Computed values

[r2SCAN on HSE06 geometries] wurtzite AlN [P63mc], Ca on Al's site next to interstitial H, charge +1, spin 1/2, about C1 symmetry, nucleus: Al with 4 N at 1.85 to 1.94 Å, 1.94 Å from the atom with the most spin: ²⁷Al nuclear quadrupole coupling constant (NQCC) = 8.71 MHz, Voronoi atomic spin population ρ = -0.003 electrons